| Crystal | Symmetry | System | Method | Remark | Result |
|---|---|---|---|---|---|
| non-crystalline In–Ga–Zn oxide with [In]:[Ga]:[Zn] = 1:3:2 | - | O atom (bonded to 3 Ga at 1.87 to 1.88 Å), quenched structure 4, no defects | r²SCAN with semicore states | such values missed their lab check; a learned potential made the glass | nuclear quadrupole coupling constant C_Q of ¹⁷O 5.93 MHz |
| pre-reactive complex of the abstraction MoO2I2 + H → MoO2I + HI in the gas phase | - | 2S+1 = 2 | PW6B95-D3(BJ)//ωB97X-D3(BJ) | not checked against measurements | relative enthalpy at 298 K (vs. separated reactants) -57.8 kJ/mol |
| fluorite-type cobalt disilicide | - | vacancy-assisted diffusion of substitutional tantalum on cobalt sites, path: the lowest for long-range travel | GGA-PBEsol | not checked against measurements | lowest eigenvalue of the saddle-point elastic dipole tensor relative to the orientation-averaged ground state (positive for lattice expansion) -3.3 eV; second-largest eigenvalue of the migration dipole tensor P_sad − ⟨Pgs⟩, ground state averaged over its orientations, positive sign for dilation 8.2 eV; highest principal value of the activation elastic dipole tensor (saddle point minus orientation-averaged ground state, positive for expansion) 14.1 eV |
| shorted metal-ferroelectric-metal structure of Pca2_1 Hf0.5Zr0.5O2(001) with Ti-terminated TiN(111) as top and bottom electrodes | - | thickness: 6 cation planes, alloy: ordered, electrodes: TiN (B1) strained to the film, model: abrupt single-domain, P reference: cubic fluorite | HSE06 band edges on the r²SCAN+rVV10 line-up | this method missed its lab check; the film is so thin that its interfaces distort its middle; the film became distorted at an interface | n-type Schottky barrier with polarisation pointing away from the interface 1.23 eV; electron barrier Φe at the interface with positive bound polarization charge 0.87 eV; hole barrier height for polarization directed away from the interface 4.45 eV; hole barrier height for polarization directed toward the interface 4.81 eV |
| gaseous NHBr | - | name: bromohydridonitrogen | binary-encounter-Bethe (BEB) theory on Hartree-Fock orbitals with an ωB97M-V threshold | not checked against measurements | electron-impact total ionization cross section (TICS) at 100 eV 5.63 Å²; electron-impact total ionization cross section (TICS) at 200 eV 4.40 Å²; electron-impact total ionization cross section (TICS) at 500 eV 2.55 Å²; electron-impact total ionization cross section (TICS) at 1000 eV 1.53 Å² |
| regular O atom near the a-SiO2/a-InGaZnO4 interface (model 2) | - | 2.9 Å into the amorphous SiO2 from interface 1, total charge +1, reaction: O-H → H on another O, sought towards the channel's middle | HISS + transition-state theory with a kT/h prefactor | one path at one site in one model; may include a change elsewhere in the stack; more than one step, with one saddle converged; not checked against measurements | order of magnitude, log10(k/s⁻¹), of the forward rate with zero-point vibrational energy correction at 125 °C 4.2; order of magnitude, log10(k/s⁻¹), of the forward rate with zero-point vibrational energy correction at 400 °C 8.0; log10(k_rev/s⁻¹) with zero-point energy correction at 125 °C -25.5; log10(k_rev/s⁻¹) with zero-point energy correction at 400 °C -9.6 |
| InGaZnO4 (amorphous, low density, 5.24 g/cm³) | - | O atom (bonded to 3 In and 1 Zn; 3.44 Å from the defect) at an O vacancy (charge +2; the missing O was bonded to 1 In, 1 Ga and 1 Zn; nearest metals In at 2.2 Å, Zn at 2.2 Å, Ga at 2.8 Å, Zn at 3.1 Å and In at 3.5 Å) | r²SCAN | not checked against measurements; a learned potential made the glass; includes a lasting rearrangement of the glass; without the cell's charged background, about 0.2 eV higher per unit of positive charge; with the core hole its sign may differ | O 1s binding energy shift without final-state effects, relative to the O average in the defect-free film 0.19 eV; O 1s binding energy shift in the initial-state approximation, relative to the same atom without the defect 0.20 eV |
| amorphous SiO2 with 4.1 OH per nm² | - | MoF6 adsorbed on a full inhibitor layer of butylphosphonic acid (bound by BuPO3H2 + OH* → PC4H10O3* + H2O; 3.4 per nm²), less one molecule per cell,, 1.45 nm² cell, gas at 10 Pa | transition-state theory on r²SCAN+rVV10 | not checked against measurements; one patch of a glass that a learned potential made; the slab has a lower form; with estimated vibrations | base-10 logarithm of the equilibrium fractional coverage of the intact adsorbate at 400 °C, without reactions -6.3 |
| Nb7P4 | C2/m, #12 | r²SCAN geometry, b < c < a setting | r²SCAN + Boltzmann transport with a constant mean free path | not checked against measurements | [ρ(B) − ρ(0)]/ρ(0) (orbital, B ⊥ J, mean of three axes, Bλ = 100 T nm) 5.6 %; [ρ(B) − ρ(0)]/ρ(0) (orbital, B ⊥ J, mean of three axes, Bλ = 1000 T nm) 99 %; ordinary (orbital) longitudinal magnetoresistance averaged over three axes at a field–mean-free-path product of 100 T nm 3.4 %; ordinary (orbital) longitudinal magnetoresistance averaged over three axes at a field–mean-free-path product of 1000 T nm 46 % |
| rock-salt LuS | Fm-3m | - | LAK | not checked against measurements | combined area of the spin-up and spin-down Fermi surfaces 32.6 Å⁻²; average carrier speed at the Fermi level 10.5 ×10⁵ m/s; Fermi-level DOS per atom 0.405 states/(eV atom) |
| non-crystalline In–Ga–Zn oxide with [In]:[Ga]:[Zn] = 10:1:1 | - | 60 In atoms, quenched structure 2, no defects | r²SCAN | not checked against measurements; a learned potential made the glass | initial-state In 1s core-level shift (CLS) from the mean binding energy of all In sites, averaged over the 29 with 5 O nearest neighbours 0.08 eV; initial-state In 1s core-level shift (CLS) from the mean binding energy of all In sites, averaged over the 28 with 6 O nearest neighbours -0.13 eV |
| SrPt2As2 | P4/nmm, #129 | r2SCAN-relaxed structure | r²SCAN + spin-orbit coupling | - | ballistic-limit conductance per cross-sectional area, current crossing the (001) plane 0.199 ×10¹⁵ S/m²; ballistic-limit conductance per cross-sectional area, current crossing the (100) plane 0.499 ×10¹⁵ S/m²; ballistic-limit conductance per cross-sectional area, current crossing the (110) plane 0.497 ×10¹⁵ S/m²; ballistic-limit conductance per cross-sectional area, current crossing the (101) plane 0.469 ×10¹⁵ S/m²; ballistic-limit conductance per cross-sectional area, current crossing the (111) plane 0.485 ×10¹⁵ S/m² |
| the gas-phase dissociative electron attachment e⁻ + HfH2Cl → HfH2 + Cl⁻ | - | - | ωB97M-V//ωB97X-D3(BJ) | not checked against measurements; spin-contaminated | reaction threshold energy from thermochemistry at 0 K 1.81 eV |
| B in place of Al at the 180° domain wall on (21-30) in wurtzite AlN | - | an IDB* with a kink every 2½ cells, whose step moves those kinks, charge 0, one defect per 82 Å² of wall | PBEsol on r²SCAN+rVV10 geometries | not checked against measurements | defect-to-DW binding energy (positive means attraction) 0.199 eV; magnitude of the defect energy difference between the two domains 0.000 eV |
| Ru(0001)-p(2×2)-O (θ = 1/4, hcp sites) | - | B atom (in B2H5; bonded to 3 H and B, and to 2 Ru of the surface; one of 2 alike) of reacted B2H6 (split into B2H5 (on Ru) and H (on Ru)), surface coverage 0.99 nm⁻² | RPBE ΔSCF on r²SCAN+rVV10 geometries | not checked against measurements; other products may be lower | B 1s CLS (reference: B bonded to 4 H and B in B2H6 gas, adsorbate-free surface WF added) -3.00 eV |
| wurtzite AlN co-doped with Ca (16.7% of cation sites) and Si (16.7% of cation sites) | - | stress-free, single Al32Ca8Si8N48 special quasirandom structure, lowest-barrier path found without constraints for polarization reversal in 48 formula units | GGA-PBEsol | not checked against measurements | polarization reversal barrier 63.6 meV per formula unit |
| an interstitial O2 molecule in amorphous In-Zn oxide (In:Zn = 1:3) | - | - | r²SCAN | a learned potential made the glass; not checked against measurements, and a related check on crystals missed | standard deviation of the (0/-2) charge transition level across sites adjacent to voids 0.16 eV; standard deviation of the (0/-1) charge transition level across sites adjacent to voids 0.31 eV; standard deviation of the (-1/-2) charge transition level across sites adjacent to voids 0.14 eV |
| SiH4 on the clean C(100) (2×1) surface, dimers symmetric | - | intact molecule, surface coverage 0.99 nm^-2 | RPA+rSE@PBEsol//r²SCAN+rVV10 | not checked against measurements; at best metastable, as a reacted form is lower in r2SCAN+rVV10 | adsorbate binding energy Eb (more negative = stronger binding) -0.21 eV |
| the aqueous reaction H2O + SiH(GeH3)(SiH3)2 → SiH(OH)(SiH3)2 + GeH4 | - | undissociated molecules at 1 mol/L in pure water, no explicit solvent | ωB97M-V/SMD//B3LYP-D4 | checked against only a few measurements | ΔG of reaction (25 °C) -45.3 kJ/mol; reaction electronic energy -26.5 kJ/mol |
| SiCl4/t-MoSi2(112) (Si-terminated) | - | - | rev-vdW-DF2 | this method missed its lab check | adsorption energy ΔE_ads (exothermic negative) -0.41 eV; formation energy referenced to gas-phase HCl, SiH4 and H2 -3.56 eV |
| gaseous SnF(OH)2⁻ | - | singlet, anion of: fluorodihydroxotin | ωB97X-D3(BJ) | - | Sn–F distance 2.036 angstrom; length of the shortest bond between central Sn and ligand O 2.042 angstrom; max. central atom-ligand distance d(Sn-O) 2.054 angstrom; F-Sn-O bond angle (min.) 89 °; maximum F–Sn–O valence angle 96 °; oxygen–tin–oxygen angle 95 ° |
| Al0.67Sc0.33N, layered hexagonal, buckling suppressed by constraint, Ga dopant on 33.3% of cation sites | - | unstressed, disorder represented by a single Sc16Al16Ga16N48 quasirandom cell | r²SCAN+rVV10 | - | average Bader charge of Al 2.51 e; average Bader charge of Ga 1.68 e; average Bader charge of Sc 1.89 e; average Bader charge of N -2.02 e |
| the transition state of the gas-phase protolysis Al(CH3)2Cl + CH3OH → Al(CH3O)(CH3)Cl + CH4 | - | singlet path | ωB97X-D3(BJ) | - | length of the breaking Al–C bond 2.11 angstrom; Al-C Mayer bond order (breaking bond) 0.68; length of the breaking H–O bond 1.20 angstrom; H-O Mayer bond order (breaking bond) 0.45; Al-O distance (forming bond) 1.85 angstrom; Mayer's bond order for the nascent aluminum-oxygen bond 0.67 |
| reaction Si3H8(a) → SiH3SiH2SiH2(a) + H(a) on RhSi(011) in the MnP structure with Si termination (axes b < a < c) | - | - | rev-vdW-DF2 | this method missed its lab check; it probably has a faster way to split; no saddle, as the path falls straight to the products | barrier along the proposed path, relative to the adsorbed reactant 0.08 eV; apparent activation energy along the proposed path, relative to the reactant in the gas phase -1.04 eV |